Calculated properties

Formula & Symmetry & System & Method & Remark & Result \\
\hline
gas-phase reaction SiH3N(C(CH3)(NCH(CH3)2))(CH(CH3)2) → SiH3N(C(CH3)(NCH(CH3)2))(CHCH3) + CH3 & - & - & RPBE//PBE0-D3(BJ) & not checked against measurements & ΔH_298K of reaction 255.6 kJ mol⁻¹ \\
solid Al(C5H7O3)3 (C5H7O3 has SMILES COC(=O)C=C(C)[O-]) & - & molecular crystal, space group P-1, 2 formula units per primitive cell & r2SCAN-D4//rev-vdW-DF2 & the same calculation in rev-vdW-DF2 missed its lab check on differences between like compounds & electronic energy change on sublimation (no vibrational terms) 133.7 kJ mol⁻¹; enthalpy change on sublimation at 298 K 128.7 kJ mol⁻¹; dispersion component (D4) of the static energy of sublimation 77.5 kJ mol⁻¹ \\
hydroxylated (0001) surface of α-Al2O3 with a bridging OH density of 15.3 nm⁻² & - & reaction O-H* + O-SiMe2(NMe2)* → (O)2SiMe2* + HNMe2 (later ligand exchange; following O-H* + SiMe2(NMe2)2 → O-SiMe2(NMe2)* + HNMe2; the grafted Si is bonded to one O of the surface), surface supercell of 1.37 nm² & HSE06-D3(BJ)//r2SCAN+rVV10 & r2SCAN+rVV10 missed its lab check on barriers & energy barrier 1.05 eV; E_b,rev referenced to the adsorbed products 1.03 eV \\
gas-phase reaction CaEt2 → CaHEt + C2H4 & - & - & transition-state theory on PBE0-D3(BJ) & not checked against measurements; the saddle lies below the separated products & log10(k∞/s⁻¹) at 200 °C 4.6; log10(k∞/s⁻¹) at 300 °C 6.2; log10(k∞/s⁻¹) at 400 °C 7.3 \\
single Hf adatom on a freestanding 1T-SnS2 monolayer & - & - & r2SCAN+rVV10 & such values missed their lab check & transition level ε(2+/+) measured from the VBM 0.83 eV; transition level ε(2+/+) measured down from the CBM 1.12 eV; vacuum-referenced (+2/+1) charge transition level -6.29 eV \\
O_i in a-Ga-Zn-O (Ga:Zn = 2:1) & - & at a site where it rests at charge 0 as a peroxide ion, with O bonded to Ga at 1.89 Å, Zn at 2.10 Å, and O bonded to Ga at 1.95 Å, Zn at 2.16 Å, Zn at 2.22 Å, Fermi level at the conduction band minimum, against ½O2 & DD-PBE0 & a learned potential made the glass; not checked against measurements, and a related check on crystals missed; a single hole may be bound too weakly; one site in one model & formation energy in charge state -1 -0.78 eV \\
gaseous PtOBr2 & - & name: dibromooxoplatinum & binary-encounter-Bethe (BEB) theory on Hartree-Fock orbitals with an ωB97M-V threshold & not checked against measurements; its ionization threshold is unsure; Hartree-Fock's electronic state may differ from DFT's; a ground state's spin is unsure & Maxwellian-averaged ionization rate coefficient at an electron temperature of 2 eV 2.7e-16 m³/s; Maxwellian-averaged ionization rate coefficient at an electron temperature of 3 eV 2.5e-15 m³/s; Maxwellian-averaged ionization rate coefficient at an electron temperature of 5 eV 1.7e-14 m³/s; Maxwellian-averaged ionization rate coefficient at an electron temperature of 10 eV 9.2e-14 m³/s \\
gas-phase dissociation SeMe(SiH3) → Se(SiH3) + CH3 & - & - & PBE0-D3(BJ)//ωB97X-D3(BJ) & not checked against measurements & D_0 2.63 eV \\
In–N bond rupture by aqueous HCl attack on the [In(OH)3–NH2]⁻ cluster used to model InN in alkali & - & explicit solvation by 3 extra waters, 1 molar etchant in preassociated form, bond from metal to entering group formed first & r2SCAN-D4/SMD//B3LYP-D4 & this method missed its lab check; includes the metal's uptake of water; the metal may hold too few waters & ΔG(separated reactants → reactant complex) at 25 °C -123.9 kJ mol⁻¹; free energy of the In–Cl bond-forming transition state TS1 relative to the isolated reactants at 25 °C -104.1 kJ mol⁻¹; G_rel of the intermediate after coordination of a new non-water ligand to the metal and before bond cleavage (25 °C, reference: separated reactants) -139.1 kJ mol⁻¹; G_rel(TS2) at 25 °C (In–N bond rupture, isolated reactants = 0) -100.5 kJ mol⁻¹; ΔG of the product complex vs. separated reactants (25 °C) -121.2 kJ mol⁻¹ \\
melt-quenched amorphous InGaZnO4 (quench rate 270 K/ps) & - & Ga atom (bonded to 4 O; 3.72 Å from the defect) at an O vacancy holding two H (charge 0; as two H on metals; the missing O was bonded to 1 In, 1 Ga and 2 Zn; nearest metals Ga at 1.9 Å, Zn at 2.1 Å, Zn at 3.1 Å, In at 3.3 Å and In at 3.4 Å) & LAK on r2SCAN geometries & such values missed their lab check; a learned potential made the glass; includes a lasting rearrangement of the glass & C_Q (e²qQ/h) of ⁷¹Ga 22.0 MHz \\
vacancy-compensated Ga-doped Pca2₁ Hf0.5Zr0.5O2, Ga on 12.5% of cation sites and vacancies on 3.12% of O sites & - & cell and ions relaxed to zero stress, single Hf14Zr14Ga4O62 SQS cell, single-domain state, 1 along the long axis, 3 along P measured from the fluorite phase & r2SCAN & not checked against measurements; the polar phase is strongly distorted & stiffness matrix element C44 70 GPa; stiffness matrix element C55 51 GPa; stiffness matrix element C66 80 GPa \\
polar orthorhombic (Pca21) HfO2 with Lu on 6.25% of the cation sites and Ta on 6.25% of the cation sites & - & cell and ions relaxed to zero stress, single Hf28Lu2Ta2O64 SQS cell, single-domain state, 1 along the long axis, 3 along P measured from the fluorite phase & LDA & not checked against measurements & stiffness matrix element C11 423 GPa; stiffness matrix element C22 413 GPa; stiffness matrix element C33 396 GPa; stiffness matrix element C23 139 GPa; stiffness matrix element C13 134 GPa; stiffness matrix element C12 170 GPa \\
Sc-doped layered hexagonal AlN (33.3% of cation sites, layers held flat) & - & in-plane lattice fixed to that of wurtzite (0001) at +1% biaxial strain, one Al32Sc16N48 special quasirandom structure & LDA & the same calculation in HSE06 missed its lab check & theoretical E_g (counting any defect levels) 1.2 eV \\
polar orthorhombic (Pca21) ZrO2 with Gd on 3.12% of the cation sites and Ta on 3.12% of the cation sites & - & 0 GPa, one Zr30GdTaO64 quasirandom supercell, spatially uniform +P to −P switching, tetragonal pathway & PBEsol & not checked against measurements & ferroelectric switching barrier 38.1 meV per formula unit; reaction energy of polarization switching, E_final − E_initial, without dopant rearrangement -2.1 meV per formula unit; P_s = ΔP/2 along the c axis 54.0 μC/cm2 \\
reaction Rh(acac)(CO)2(g) + 3 N2H4(g) → Rh(s) + 4 CO(g) + 7/2 H2(g) + 3 N2(g) + 3 CH4(g) & - & acac: acetylacetonate & ωB97M(2) with measured sublimation enthalpies & the same calculation in ωB97M-V missed its lab check & enthalpy of reaction at 298 K -2.91 eV \\
the gas-phase ion-pair formation e⁻ + Ta(NtBu)(NMe2) → Ta(NtBu)⁺ + NMe2⁻ + e⁻ & - & - & ωB97M-V//ωB97X-D3(BJ) & not checked against measurements; a ground state's spin is unsure; spin-contaminated & thermochemical threshold E_th(0 K) 10.08 eV \\
gas-phase reaction ZnHPh → Zn + C6H6 & - & - & ωB97M(2)//PBE0-D3(BJ) & not checked against measurements & ΔH_298K for the reaction -28.9 kJ mol⁻¹ \\
(201)-oriented RhSi surface & #62 & outer planes as cut: Rh/Rh/Si/Si at depths of 0.0/0.2/0.3/1.2 Å, axes: 5.6 × 3.1 × 6.4 Å & RPBE//rev-vdW-DF2 & not checked against measurements & work function 4.2 eV \\
InGaZnO4 (R3m) doped with aluminum to 7.7×10²⁰ atoms/cm³ (6.25% of the zinc sites) & - & ordered uncharged dopants in a crystal with separate gallium and zinc layers, r2SCAN-optimized lattice of the undoped material, spin-orbit effects ignored & LAK on r2SCAN geometries & not checked against measurements & Fermi level position above the conduction band edge of the undoped host in the rigid-band approximation (RBA) at the same electron count 0.971 eV; density of states at E_F with the host bands unperturbed and E_F shifted to give the same electron concentration 1.5e+21 per eV per cm³ \\
the reaction Ru(dmpd)2* → Ru(CH3C(CH)CHC(CH2)CH3)(dmpd)* + H* on Ru(0001) precovered with 3.8 NH per nm² & - & 1.59 nm² cell, dmpd: 2,4-dimethylpentadienyl & harmonic transition-state theory on optB88-vdW//rev-vdW-DF2 & the same calculation in rev-vdW-DF2 missed its lab check on clean surfaces' barriers; the barrier may be too low, as DFT didn't follow the whole path; may be too fast, as any rise to the separated fragments isn't counted & log10 k_f(200 °C) in s⁻¹ 10.6; log10 k_f(300 °C) in s⁻¹ 11.0; log10 k_f(400 °C) in s⁻¹ 11.3 \\
N replacing O, plus added F, near the interface of an amorphous Al2O3 layer on amorphous InGaZnO4 & - & 6.5 Å from interface 1 on the amorphous InGaZnO4 side & r2SCAN & one site in one model; includes a wider rearrangement of the stack; its depth differs with its charge; not checked against measurements & E_bind of F (isolated-atom reference, positive = stable against loss of the atom), same charge +3 with and without the atom 3.43 eV; E_bind of F (isolated-atom reference, positive = stable against loss of the atom), same charge +1 with and without the atom 3.22 eV \\
aqueous oxidation of the Si-H bond of Si(OH)-H on an edge of a ten-atom cage cut from silicon and capped with H, as on a (100) face (a cluster model of silicon) by peracetic acid & - & 3 additional explicit water molecules, 1 M etchant, stepwise oxidation & r2SCAN-D4/SMD//B3LYP-D4 & this method missed its lab check & Δ‡G at 25 °C (greatest increase from the reactants or any preceding local minimum) 56.1 kJ mol⁻¹; lg(k/s⁻¹) per bond from Eyring theory at 25 °C and c(etchant) = 1 mol/L 3.0 \\
amorphous In-Ga oxide (In:Ga = 3:1) & - & O atom (bonded to 4 In; 3.49 Å from the defect) at an O vacancy (charge 0; the missing O was bonded to 3 In and 1 Ga; nearest metals Ga at 1.6 Å, In at 1.9 Å, In at 2.4 Å, In at 2.5 Å and In at 3.7 Å) & r2SCAN & not checked against measurements; a learned potential made the glass; with the core hole its sign may differ & initial-state chemical shift of the O 1s binding energy from its mean in the defect-free film -0.07 eV; O 1s binding energy shift in the initial-state approximation, relative to the same atom without the defect -0.04 eV \\
TaHCp2 adsorbed on Si-terminated TaSi2(10-12) & - & - & RPBE//rev-vdW-DF2 & the same calculation in rev-vdW-DF2 missed its lab check & energy of formation from Ta(s), CH4(g) and H2(g) 12.08 eV \\